Calculated properties

formula  system  functional  remark  energy of mixing from WSTe and MoSTe as such sheets [meV/atom]
MoW3S4Te4  two-dimensional crystal  Stillinger-Weber (force field)  doubtful: the cell and its end members may not have kept one structure  0.066